Calculated properties

| Compound | Symmetry | System | Functional | Remark | Result |
|---|---|---|---|---|---|
| cubic AlSb | F-43m, no. 216 | platinum incorporated on the aluminum sublattice | r2SCAN+rVV10 | this charge state isn't settled | Bader charge of the Pt atom in charge state -1 -0.82 e |
| cubic Ga3AlP4 | P-43m, no. 215 | platinum incorporated on the gallium sublattice, ordered alloy | r2SCAN | - | Bader charge of the Pt atom in charge state +2 -0.24 e; Bader charge of the Pt atom in charge state -2 -0.42 e; Bader charge of the Pt atom in charge state -3 -0.55 e |
| wurtzite BeO | - | platinum in an interstitial position | r2SCAN | - | Bader charge of the Pt atom in charge state +4 1.50 e; Bader charge of the Pt atom in charge state +3 1.10 e; Bader charge of the Pt atom in charge state +2 0.72 e; Bader charge of the Pt atom in charge state +1 0.18 e; Bader charge of the Pt atom in charge state 0 -0.39 e; Bader charge of the Pt atom in charge state -2 -1.67 e |